Simulation summary

[r²SCAN+rVV10] otherwise clean Si0.5Ge0.5(001)-(2×1) coherently strained to Si (−2.0% strain), reaction H* + H* → H2(g) (recombinative desorption) at the two atoms of one dimer (Si-H and Si-H), 2.36 nm² simulation cell (remark: one random arrangement of the alloy): ZPE correction to Ea = -0.10 eV, ZPE contribution to the reaction energy, taken to the separated products = -0.16 eV